Simulation summary

Nb₂NiAs [P2₁/m] / r2SCAN / near-Fermi-level density of states (DOS, window half-width ≈ 0.2 eV) 0.583 states/eV per atom
Ti3NbGe5Si3 [P2], neutral Ge vacancy (next to 5 Ge, 2 Nb and 3 Ti), 36-atom cell, from the pure elements / r2SCAN / defect formation energy 1.5 eV
Al₄Hf₂ZrC₆ [R3m] / r2SCAN / unit-cell edge length a 3.322 angstrom / unit-cell parameter c 48.95 angstrom
TiTa₂Nb₂(100) surface [C2/m], 13.4 Å film / r²SCAN+SOC / workfunction 3.9 eV